DFT results

At the r²SCAN+rVV10 level, a neutral Se atom on Ge's site in clean Ge(001)-2×1 at an in-plane strain of −3.0% (periodic surface cell, 1.20 nm²) shows an average Se–host bond length in the topmost atomic layer of 2.54 Å, a ⟨d(Se–host)⟩ for Se in atomic layer 2 of 2.55 Å, an average Se bond length to host neighbours, layer 3 (between dimer rows) of 2.63 Å, a ⟨d(Se–host)⟩, layer 3, under a dimer row of 2.54 Å, a mean nearest-neighbour Se–host distance in the fourth atomic layer, between dimer rows of 2.59 Å and an average bond length between a Se atom in the sixth atomic layer and its host neighbors of 2.58 Å.
According to r²SCAN, a calcium atom occupying a lanthanum lattice site paired with a missing oxygen atom in rhombohedral perovskite LaAlO₃ (charge state +1) has a mean QTAIM charge q(O) of 2 atoms 2.2 Å from the centre of the defect of -1.58 e, a mean QTAIM charge q(O) of 2 atoms 2.4 Å from the centre of the defect of -1.57 e, a mean QTAIM charge q(Al) of 2 atoms 2.6 Å from the centre of the defect of 2.48 e, a mean QTAIM charge q(O) of 2 atoms 3.3 Å from the centre of the defect of -1.57 e, a Bader charge of one O atom 3.4 Å from the defect center of -1.56 e and a mean QTAIM charge q(O) of 5 atoms 3.5 Å from the centre of the defect of -1.56 e.
At the HSE06 level, interstitial O near the interface of HfO2 on Ge(001) (1.1 Å into the Ge from interface 1, the upper (001) face of Ge against HfO2, bonded to 2 Ge at charge +2, bonded to 1 Ge + 1 Hf at charge -2) (remark: one site in one model; one charge is only metastable; includes a wider rearrangement of the stack; its rebonding leaves an atom further out short of a bond; not converged with the cell's size; its depth differs with its charge; this method missed its lab check; includes rebonding) shows a mass-weighted atomic displacement on charge capture or emission, ΔQ (0/-2) of 19.0 amu^½ Å.
At the collision-limit rate theory on ωB97M-V//ωB97X-D3(BJ) level, the gas-phase ligand exchange Al(CH3CH(CH3)O)(CH3)2 + In(CH3)3 → Al(CH3)3 + In(CH3CH(CH3)O)(CH3)2 (remark: not checked against measurements; no saddle was found, and the real rate may be far lower) shows a log10 of an upper limit on the reaction probability per collision at 100 °C in the high-pressure limit of -11.5, a log10 of an upper limit on the reaction probability per collision at 200 °C in the high-pressure limit of -9.3, a log10 of an upper limit on the reaction probability per collision at 300 °C in the high-pressure limit of -7.8 and a log10 of an upper limit on the reaction probability per collision at 400 °C in the high-pressure limit of -6.7.